{"formula": "Ba₂Zn₂SiAl", "sg": "P6̄m2", "case": "on the lattice of Ba2Zn2SiSn", "xc": "HSE", "calculated band gap [eV]": 0.00}
{"formula": "Hf₂V₃Pt", "sg": "R3̄m", "xc": "HSEsol+SOC", "calculated band gap [eV]": 0.00}